First-principles data

Si vacancy with added H near the interface of pseudomorphic Si0.5Ge0.5 on Si(001), z = 3.4 Å into Si, with z = 0 at interface 1 by HSE06 hybrid DFT (remark: one site in one model; shallow levels aren't counted) → thermodynamically stable charge state for EF at the Si0.5Ge0.5 valence band maximum 0.00 e, stable defect charge state at EF = EC of Si0.5Ge0.5 -1 e